{"formula": "SnSi₄C", "sg": "Imm2", "case": "neutral vacant Sn site, cell size N_atoms = 30", "xc": "PBEsol", "mean density of states in a window of roughly ±0.4 eV centred on E_F [states/eV per atom]": 0.219}
{"formula": "CaCo₃V₄O₁₂", "sg": "Im3̄", "case": "neutral Co-on-vanadium antisite defect, cell size N_atoms = 40", "xc": "r2SCAN+rVV10", "remark": "doubtful: the run may have ended in a false, metastable or unconverged electronic or spin state", "mean density of states in a window of roughly ±0.4 eV centred on E_F [states/eV per atom]": 0.392, "electron spin polarization in an energy window around E_F [%]": 55.51, "cell spin magnetic moment [Bohr magnetons]": 25.64}
{"formula": "Nb₂Rh₃Ni₃", "sg": "Pmmm", "xc": "rev-vdW-DF2", "mean density of states in a window of roughly ±0.4 eV centred on E_F [states/eV per atom]": 0.643}
{"formula": "Ti₅Cu₃", "sg": "P4/mmm", "case": "Nb-for-Ti substitution (site 2 of 3), on 1 of 20 sublattice sites", "xc": "PBEsol", "mean density of states in a window of roughly ±0.4 eV centred on E_F [states/eV per atom]": 0.957}
{"formula": "Mo₁₂PtAg₂Al", "sg": "P2/m", "case": "neutral vacant Mo site (next to 2 Ag, 1 Al, 10 Mo and 1 Pt), cell size N_atoms = 32", "xc": "HSE06", "mean density of states in a window of roughly ±0.4 eV centred on E_F [states/eV per atom]": 0.595}
{"formula": "Nb₂W₅C₂N₅", "sg": "P6̄m2", "case": "Zr-for-W substitution (site 1 of 3), x_Zr = 20%", "xc": "WC", "mean density of states in a window of roughly ±0.4 eV centred on E_F [states/eV per atom]": 0.291}
{"formula": "Hf₂Cr₃Si", "sg": "P6₃/mmc", "case": "Zr-for-Hf substitution, on 1 of 12 sublattice sites", "xc": "PBEsol", "mean density of states in a window of roughly ±0.4 eV centred on E_F [states/eV per atom]": 0.885}
{"formula": "Zr3Ti3GaSb2", "sg": "P-62m", "xc": "WC", "mean density of states in a window of roughly ±0.4 eV centred on E_F [states/eV per atom]": 0.627}
{"formula": "IrCuAl₂", "sg": "Cmme", "case": "neutral Cu-on-Al antisite defect (14-fold site), cell size N_atoms = 32", "xc": "HSE06", "mean density of states in a window of roughly ±0.4 eV centred on E_F [states/eV per atom]": 0.142}
{"formula": "Nb₃CoBi", "sg": "P2₁/m", "xc": "LDA", "mean density of states in a window of roughly ±0.4 eV centred on E_F [states/eV per atom]": 0.820}
{"formula": "SnGeSi₇C₃", "sg": "Cm", "xc": "HSE06", "mean density of states in a window of roughly ±0.4 eV centred on E_F [states/eV per atom]": 0.127}
{"formula": "famatinite-type Cu₃SbSe₄", "case": "Mo-for-Cu substitution (site 1 of 2), x_Mo = 16.7%", "xc": "PBEsol+SOC", "mean density of states in a window of roughly ±0.4 eV centred on E_F [states/eV per atom]": 0.341, "cell spin magnetic moment [Bohr magnetons]": 0.741, "largest local magnetic moment (spin contribution) [Bohr magnetons]": 0.558, "maximum absolute site-resolved orbital moment m_orb [Bohr magnetons]": 0.053}
{"formula": "Ti4ZnInO2", "sg": "P-6m2", "case": "Pb substituting for Ti (site 1 of 2), 1 in 16", "xc": "HSE06", "mean density of states in a window of roughly ±0.4 eV centred on E_F [states/eV per atom]": 0.428}
{"formula": "TaNbW4", "sg": "P-3m1", "case": "Zr substituting for Ta, 1 in 6", "xc": "r2SCAN+SOC", "mean density of states in a window of roughly ±0.4 eV centred on E_F [states/eV per atom]": 0.514}
{"formula": "ScPt₂Si₂", "sg": "P4/nmm", "case": "Sb-for-Si substitution (4-fold site), on 1 of 16 sublattice sites", "xc": "r2SCAN", "mean density of states in a window of roughly ±0.4 eV centred on E_F [states/eV per atom]": 0.411}
{"formula": "monoclinic cerium orthoniobate", "case": "Cr-for-Nb substitution, on 1 of 4 sublattice sites", "xc": "PBEsol+SOC", "mean density of states in a window of roughly ±0.4 eV centred on E_F [states/eV per atom]": 1.262, "cell spin magnetic moment [Bohr magnetons]": 4.696, "largest local magnetic moment (spin contribution) [Bohr magnetons]": 2.554, "maximum absolute site-resolved orbital moment m_orb [Bohr magnetons]": 0.645}
{"formula": "Ca₄Al₃Si", "sg": "Pmm2", "xc": "LDA", "mean density of states in a window of roughly ±0.4 eV centred on E_F [states/eV per atom]": 0.613}
{"formula": "Hf5Cu3", "sg": "P4/mmm", "case": "neutral Hf vacancy (site 3 of 3), 32-atom cell", "xc": "PBEsol", "mean density of states in a window of roughly ±0.4 eV centred on E_F [states/eV per atom]": 0.922}
{"formula": "AuAg₁₂Sn₆", "sg": "R3̄", "xc": "r2SCAN+rVV10", "mean density of states in a window of roughly ±0.4 eV centred on E_F [states/eV per atom]": 0.293}
{"formula": "W₂IrCo", "sg": "P4/mmm", "xc": "r2SCAN+rVV10", "mean density of states in a window of roughly ±0.4 eV centred on E_F [states/eV per atom]": 0.515}
{"formula": "Sr9In3O2", "sg": "P-3", "xc": "r2SCAN-L", "mean density of states in a window of roughly ±0.4 eV centred on E_F [states/eV per atom]": 0.808}
{"formula": "ordered YHf₀.₅Zr₀.₅N₂", "sg": "P2/m", "case": "neutral Hf-on-Y antisite defect (site 2 of 2), cell size N_atoms = 32", "xc": "HSE06", "mean density of states in a window of roughly ±0.4 eV centred on E_F [states/eV per atom]": 0.211}
{"formula": "Mg₇In₂Ga", "sg": "P3m1", "case": "neutral vacant Mg site (next to 3 Ga, 3 In and 8 Mg), cell size N_atoms = 40", "xc": "SOGGA", "mean density of states in a window of roughly ±0.4 eV centred on E_F [states/eV per atom]": 0.358}
{"formula": "Hf3VIr12", "sg": "P4/mmm", "case": "Pd substituting for Ir (site 2 of 5), 1 in 24", "xc": "r2SCAN+SOC", "mean density of states in a window of roughly ±0.4 eV centred on E_F [states/eV per atom]": 0.602}